{"compound": "amorphous HfO2 with 6.7 OH per nm²", "system": "reaction O-H* + Hf(NEtMe)4 → O-Hf(NEtMe)3* + HNEtMe (Hf(NEtMe)4 = tetrakis(ethylmethylamido)hafnium) at a full inhibitor layer of butylphosphonic acid (bound by BuPO3H2 + OH* → PC4H10O3* + H2O; 3.3 per nm²), less one molecule per cell,, 1.19 nm² cell", "method": "r2SCAN+rVV10", "remark": "not checked against measurements; one patch of a glass that a learned potential made", "saddle-point energy relative to the isolated reactants [eV]": -1.03, "activation barrier relative to the adsorbed state [eV]": 0.30, "TS energy on the inhibited surface relative to that on the uninhibited surface, each at its best site [eV]": 1.13, "energy change of reaction from isolated reactants to adsorbed products [eV]": -1.18, "net reaction energy with reactants and products at infinite separation [eV]": -1.57}